Simulation summary

Q: What does r2SCAN with semicore states give for a Ga atom (bonded to 4 O at 1.81 to 1.94 Å) (the lower in coupling of 2 such) in amorphous InGaZnO4 of low density (4.75 g/cm³) (defect-free, quenched sample 1) (remark: such values missed their lab check; a learned potential made the glass; the sign means little, as η is near 1)?
A: The gallium-71 quadrupolar coupling C_Q is -23.3 MHz.